Formula & Space group & System & Method & Remark & Result \\
\hline
BaAgCuSb$_2$ & P4/nmm & (100) slab, 4.7 Å film & PET-OMat-S (machine-learned potential) & - & specific surface energy 0.48 J/m² \\
Zr5NiZn4 & P4/mmm & (110) surface, 9.2 Å film & BEEF-vdW & - & density of states within about 0.2 eV of the Fermi energy 1.048 states/eV per atom \\
Ca2Nb4IrPt3 & Amm2 & - & PET-OMAD-S (machine-learned potential) & doubtful: it relaxed to a cell whose proportions differ from the given one's by over 8% & cell volume per atom 20.7 Å3/atom \\
Tl$_2$SiSe$_3$ & P$\bar{1}$ & neutral selenium-on-thallium antisite ($\mathrm{Se_{Tl}}$) (8-fold site), 36-atom cell, from the pure elements & PBEsol & doubtful & defect formation enthalpy ΔH$_f$ 1.72 eV \\
Y2Sc2CSb2 & I4/mmm & (100) surface, 11.1 Å film & PET-MAD-S 1.6 (machine-learned potential) & - & specific surface energy 1.15 J/m² \\
Co4Pt5Zn & P4/mmm & - & PBEsol & - & elastic constant C$_{13}$ 183.8 GPa; elastic constant C$_{33}$ 324.8 GPa; elastic constant C$_{44}$ 125.4 GPa; largest local magnetic moment (spin contribution) 1.920 Bohr magnetons; Poisson's ratio from the Hill-averaged bulk and shear moduli 0.302 \\
LaScNi$_{10}$ & Pmmm & neutral interstitial boron ($\mathrm{B_{i}}$), 24-atom cell, from the pure elements & HSE06 & doubtful: it includes the strain energy of another functional's geometry & defect formation enthalpy ΔH$_f$ 0.67 eV \\
CdHg$_4$ZnS$_6$ & Cm & - & SCAN+rVV10 & doubtful: it includes the strain energy of another functional's geometry & E$_{form}$ -0.41 eV per atom \\
MgCdHgZnS$_4$ & I$\bar{4}$ & - & HSEsol & - & electron effective mass 0.19 m_e \\
LaY$_5$As$_6$ & C2/m & - & PET-OMAD-S (machine-learned potential) & - & arithmetic mean of the Voigt and Reuss shear moduli 41.29 GPa; VRH Young's modulus 103.8 GPa; highest Γ-point phonon frequency of the simulation cell 196.6 cm^-1; Poisson's ratio from the Hill-averaged bulk and shear moduli 0.257; longitudinal sound velocity v$_l$ (polycrystalline) 4.657 km s⁻¹; transverse elastic wave velocity in the polycrystal 2.665 km s⁻¹ \\
RbTi$_5$Se$_8$ & C2/m & neutral vacant selenium site ($\mathrm{Va_{Se}}$) (site 3 of 4), 28-atom cell & r2SCAN & - & average outward relaxation of the first-neighbor shell around the defect 0.387 angstrom; maximum host-atom displacement Δr$_{max}$ 0.451 angstrom \\
KAgF$_6$ & R$\bar{3}$m & - & mBEEF & doubtful: it includes the strain energy of another functional's geometry & E$_{form}$ -1.53 eV per atom \\
ordered Hg$_{0.8}$Zn$_{0.2}$Se & I$\bar{4}$m2 & substitutional cadmium on the zinc site ($\mathrm{Cd_{Zn}}$), 1 in 5 & r2SCAN & - & lattice parameter a 4.293 angstrom; c lattice constant 30.73 angstrom; average distance from the impurity site to the 4 nearest atoms 2.672 angstrom; change in cell volume per atom 0.912 % \\
LiScAuAl & F$\bar{4}$3m & - & PET-OMat-S (machine-learned potential) & - & longitudinal sound velocity v$_l$ (polycrystalline) 4.883 km s⁻¹; transverse elastic wave velocity in the polycrystal 2.805 km s⁻¹; Debye temperature from elastic constants 363.1 K \\
Cs$_3$RbTeSSe$_4$ & Cm & - & MACE-MPA-0 (machine-learned potential) & - & transverse elastic wave velocity in the polycrystal 1.185 km s⁻¹; Debye temperature from elastic constants 114.2 K \\
In2NP & P3m1 & C substituting for N (site 2 of 4), 1 in 12 & vdW-DF-C09 & doubtful & total spin magnetic moment of the cell 0.315 Bohr magnetons; largest local magnetic moment (spin contribution) 0.059 Bohr magnetons \\
Ti4TaRu & C2/m & - & MACE-MPA-0 (machine-learned potential) & - & cell volume per atom 16.2 Å3/atom \\
Rb2Ag2ZrSe2Te2 & C2 & K substituting for Rb, 1 in 8 & MACE-MPA-0 (machine-learned potential) & - & energy of substitution 0.08 eV \\
NaLi$_2$BiBr$_6$ & R3 & neutral interstitial bismuth ($\mathrm{Bi_{i}}$), 40-atom cell & r2SCAN & - & calculated largest E$_g$ near the Fermi energy 2.302 eV; calculated energy gap between occupied and unoccupied states 0.000 eV \\
TaTi$_2$SnSe$_8$ & P3m1 & neutral vacant selenium site ($\mathrm{Va_{Se}}$) (site 5 of 8), 36-atom cell, from the pure elements & MACE-MPA-0 (machine-learned potential) & doubtful: it includes the strain energy of another functional's geometry & defect formation enthalpy ΔH$_f$ 2.37 eV \\
NaLi$_2$LaP$_2$ & P$\bar{3}$m1 & (11$\bar{2}$0) slab, 4.3 Å film & HSE06 & - & avg. NN distance r$_{NN}$ 2.604 angstrom; film thickness measured between the outermost atomic centers 3.119 angstrom; minimum nearest-neighbour distance 2.492 angstrom \\
ordered Mg$_{0.5}$Hg$_{0.5}$S & R$\bar{3}$m & neutral interstitial sulfur ($\mathrm{S_{i}}$), 28-atom cell, from the pure elements & r2SCAN+rVV10 & doubtful: it includes the strain energy of another functional's geometry & defect formation enthalpy ΔH$_f$ 1.09 eV \\
Sc$_2$PtPd & Fm$\bar{3}$m & (110) slab, 13.8 Å film & vdW-DF-cx & - & work function 3.73 eV \\
Rb$_2$CrCl$_4$ (dirubidium tetrachlorochromate) & I4/mmm & (100) slab, 5.0 Å film & HSE12s & - & magnetic moment 0.57 μB per atom \\